Calculated properties

C12H8MnN2Se3Sn [No. 2] / r2SCAN+rVV10 / electrons per atom (filled shells, Se 4p) 4.7 / band centre from the valence band top (filled shells, Se 4p) -2.25 eV
SrNiCuSi2 [No. 119] / DFT (r2SCAN) / electrons per atom (filled shells, Ni 3d) 8.9 / band centre from the Fermi level (filled shells, Ni 3d) -1.96 eV / electrons per atom (filled shells, Cu 3d) 9.7 / band centre from the Fermi level (filled shells, Cu 3d) -3.69 eV / electrons per atom (filled shells, Si 3p) 3.4 / band centre from the Fermi level (filled shells, Si 3p) -2.99 eV